First-principles data

According to r²SCAN+rVV10, AuAlTe2 (Cc) has a mean atoms-in-molecules (AIM) basin volume for Au of 28.5 Å^3, a mean atoms-in-molecules (AIM) basin volume for Al of 7.7 Å^3 and a mean atoms-in-molecules (AIM) basin volume for Te of 41.8 Å^3.
According to DFT-r2SCAN, CaMg5Ga2 (Immm) has a mean atoms-in-molecules (AIM) basin volume for Ca of 17.0 Å^3, a mean atoms-in-molecules (AIM) basin volume for Mg of 12.1 Å^3 and a mean atoms-in-molecules (AIM) basin volume for Ga of 53.5 Å^3.
According to DFT-r2SCAN, Ta3Nb2W (P21/m) has a mean atoms-in-molecules (AIM) basin volume for Ta of 17.7 Å^3, a mean atoms-in-molecules (AIM) basin volume for Nb of 16.4 Å^3 and a mean atoms-in-molecules (AIM) basin volume for W of 20.1 Å^3.
According to DFT-r2SCAN, Ta(PO4)2 (Pnma) has a mean atoms-in-molecules (AIM) basin volume for Ta of 8.9 Å^3, a mean atoms-in-molecules (AIM) basin volume for P of 2.8 Å^3 and a mean atoms-in-molecules (AIM) basin volume for O of 16.0 Å^3.
At the r²SCAN+rVV10 level, CsSbCl4 (C2/m) shows a mean atoms-in-molecules (AIM) basin volume for Cs of 36.8 Å^3, a mean atoms-in-molecules (AIM) basin volume for Sb of 20.7 Å^3 and a mean atoms-in-molecules (AIM) basin volume for Cl of 31.0 Å^3.
According to DFT-r2SCAN, La2Ni3RuSb4 (P-4m2) has a mean atoms-in-molecules (AIM) basin volume for La of 22.1 Å^3, a mean atoms-in-molecules (AIM) basin volume for Ni of 15.3 Å^3, a mean atoms-in-molecules (AIM) basin volume for Ru of 20.7 Å^3 and a mean atoms-in-molecules (AIM) basin volume for Sb of 23.9 Å^3.
At the DFT-r2SCAN level, YPd2Al (R-3m) shows a mean atoms-in-molecules (AIM) basin volume for Y of 15.2 Å^3, a mean atoms-in-molecules (AIM) basin volume for Pd of 25.1 Å^3 and a mean atoms-in-molecules (AIM) basin volume for Al of 10.0 Å^3.
According to r²SCAN+rVV10, Mg(H2PO2)2·6H2O (P4_2/nmc) has a mean atoms-in-molecules (AIM) basin volume for Mg of 4.5 Å^3, a mean atoms-in-molecules (AIM) basin volume for H of 3.8 Å^3, a mean atoms-in-molecules (AIM) basin volume for P of 4.9 Å^3 and a mean atoms-in-molecules (AIM) basin volume for O of 18.0 Å^3.
According to DFT-r2SCAN, Y4Ni2C5 (Pmm2) has a mean atoms-in-molecules (AIM) basin volume for Y of 14.1 Å^3, a mean atoms-in-molecules (AIM) basin volume for Ni of 14.8 Å^3 and a mean atoms-in-molecules (AIM) basin volume for C of 14.0 Å^3.
At the r²SCAN+rVV10 level, Au5Ge2Te7 (C2) shows a mean atoms-in-molecules (AIM) basin volume for Au of 28.6 Å^3, a mean atoms-in-molecules (AIM) basin volume for Ge of 21.9 Å^3 and a mean atoms-in-molecules (AIM) basin volume for Te of 32.9 Å^3.
At the r²SCAN+rVV10 level, MgGeF4 (C2) shows a mean atoms-in-molecules (AIM) basin volume for Mg of 4.5 Å^3, a mean atoms-in-molecules (AIM) basin volume for Ge of 19.1 Å^3 and a mean atoms-in-molecules (AIM) basin volume for F of 14.6 Å^3.
At the r²SCAN+U level, Ba2LaCo2TaO8 (P2/m) shows a mean atoms-in-molecules (AIM) basin volume for Ba of 21.7 Å^3, a mean atoms-in-molecules (AIM) basin volume for La of 17.4 Å^3, a mean atoms-in-molecules (AIM) basin volume for Co of 10.2 Å^3, a mean atoms-in-molecules (AIM) basin volume for Ta of 8.9 Å^3 and a mean atoms-in-molecules (AIM) basin volume for O of 12.7 Å^3.